Simulation summary

compound; space group; case; functional; net magnetization [μB per atom]
Pt2RhIrO8; Immm, #71; -; optB86b-vdW; 0.0
manganese ditelluride (MnTe2); Pa-3, #205; (001) surface, slab thickness = 12.8 Å; PBE; 1.1